Computed values

Calculations on CuAl2-type Ta₂Ni (I4/mcm, No. 140) (at 600 K) with r²SCAN yield a cubic anharmonic force as a percentage of the harmonic force at classical thermal displacements of 15, a four-phonon share of heat-carrying phonon scattering in per cent of 10 and an off-diagonal contribution to lattice thermal conductivity in percent of 1.